Calculations on a surface Hf atom (bonded to 5 O, and to O of the adsorbate; 0.9 Å below the adsorbate-free surface's top heavy atom) beside intact adsorbed hexafluoroacetylacetone (enol) on clean monoclinic HfO2(001) slab (coverage 0.95 × 10¹⁴ cm⁻²) with PBEsol ΔSCF on r2SCAN+rVV10 geometries (remark: its lab check passed, but had no case like this; the surface is metastable, as it has a lower form; at best metastable, as a reacted form is lower; a bond of the surface opens; less sure for a transition metal in a compound) yield a ΔBE(Hf 4f7/2) vs. the substrate peak of 0.14 eV.